First-principles data

According to r2SCAN+rVV10, orthorhombic Cd3O2Se (Cmcm) has a heat of formation of -0.89 eV per atom. According to r2SCAN meta-GGA, 1T-Li2NiO2 has a heat of formation of -1.65 eV per atom. According to HSE06+D3, arsenolite (arsenic(III) oxide) (Fd-3m) has a heat of formation of -1.19 eV per atom. When it is measured, the formation enthalpy is -666 kJ/mol for As2O3, or -1.38 eV/atom (cubic, 298.15 K). At the HSE06 hybrid DFT level, monoclinic Ba2Te7O16 (C2) shows a heat of formation of -1.32 eV per atom.